Within DFT-HSE06, fluorine substituting for oxygen in amorphous Ga2O3 (remark: a learned potential made the glass; not checked against measurements) is found to have a standard deviation over sites of the Fermi level, counted upwards from the conduction band minimum, at which the ion takes two electrons and parts into a neutral O vacancy and a distant ion (charge +1) of 0.22 eV. F on O's site in amorphous Ga-Zn oxide (Ga:Zn = 2:1) was studied in DFT-r2SCAN (remark: a learned potential made the glass; not checked against measurements), where its standard deviation over sites of the Fermi level, counted upwards from the conduction band minimum, at which the ion takes two electrons and parts into a neutral O vacancy and a distant ion (charge +1) equals 0.19 eV. O-site Cl in amorphous In-Zn mixed oxide ([In]:[Zn] = 1:1) was studied in DFT-r2SCAN (remark: a learned potential made the glass; not checked against measurements; the sites that gave a value needn't be typical; some of the neutral vacancies are shallow in r2SCAN, and may ionise in a larger cell), where its standard deviation over sites of the Fermi level, counted upwards from the conduction band minimum, at which the ion takes two electrons and parts into a neutral O vacancy and a distant ion (charge +1) equals 0.13 eV.